crystal & case & theory & remark & lower limit of log10 of the uptake rate on Ru(0001) over that on TiO2 (150 °C) & lower limit of log10 of the uptake rate on Ru(0001) over that on TiO2 (250 °C) & lower limit of log10 of the uptake rate on Ru(0001) over that on TiO2 (350 °C) & upper limit of log10 of the uptake rate on Ru(0001) over that on TiO2 (150 °C) & upper limit of log10 of the uptake rate on Ru(0001) over that on TiO2 (250 °C) & upper limit of log10 of the uptake rate on Ru(0001) over that on TiO2 (350 °C) \\
\hline
clean Ru(0001) compared with amorphous TiO₂ with an OH density of 4.1 nm⁻² & initial uptake of bis(acetylacetonato)dicarbonylruthenium with no inhibitor, precursor at 10 Pa & transition-state theory on rev-vdW-DF2//r²SCAN+rVV10 (no better than guessing on published processes) & this method missed its lab check on sticking probabilities; first steps on ideal surfaces, not a film's selectivity; one patch of a glass that a learned potential made; the limits are for a further step that takes 1 s or no time; this approach missed its lab check on selectivity; uptake on Ru(0001) may be too high & 4.7 & 5.2 & 5.5 & 14.5 & 14.3 & 13.1 \\